DFT results

When tetragonal TiMg₂O₄ (I4/mmm, #139) is calculated with DFT-HSE06, the calculated smallest direct gap is 3.56 eV.

We ran r2SCAN+rVV10 on monoclinic Zn₂MgTe₃ (Cc, #9) and found that its calculated smallest direct gap is 2.17 eV.

When monoclinic Mo₂MgO₇ (P2₁/c, #14) is calculated with DFT-HSE06, the calculated smallest direct gap is 5.31 eV, the volumetric mass density is 3.35 g/cm3 and the energy relative to competing phases is 8 meV/atom.

When Bi3AsTe3 (P21/m) is calculated with DFT-HSE06, the calculated smallest direct gap is 0.50 eV and the calculated band gap with SOC is 0.00 eV.

When tetragonal SnBeAg₂S₄ (I-42m, #121) is calculated with DFT-HSE06, the calculated smallest direct gap is 1.51 eV, the volumetric mass density is 4.62 g/cm3 and the energy relative to competing phases is 35 meV/atom.

When monoclinic Cu₂B₂SeS₃ (C2, #5) is calculated with DFT-HSE06, the calculated smallest direct gap is 2.54 eV.

When cubic VBa₆O₈ (Fm-3m, #225) is calculated with DFT-HSE06, the calculated smallest direct gap is 2.41 eV.

When Ag2ZnSiSe4 (I-4) is calculated with DFT-HSE06, the calculated smallest direct gap is 1.97 eV, the volumetric mass density is 5.32 g/cm3 and the energy relative to competing phases is -4 meV/atom.

When rhombohedral BiLa₃O₆ (R-3, #148) is calculated with DFT-HSE06, the calculated smallest direct gap is 3.97 eV, the calculated band gap with SOC is 3.49 eV, the volumetric mass density is 6.66 g/cm3 and the energy relative to competing phases is 59 meV/atom.

We ran DFT-HSE06 on tetragonal SnBa₃O₅ (I4/mcm, #140) and found that its calculated smallest direct gap is 2.90 eV.

When triclinic W₂SmLiO₈ (P-1, #2) is calculated with DFT-HSE06 (remark: 4f levels left out), the calculated smallest direct gap is 5.08 eV.

We ran DFT-HSE06 on BiMg2O4 (Pmna) and found that its calculated smallest direct gap is 2.15 eV.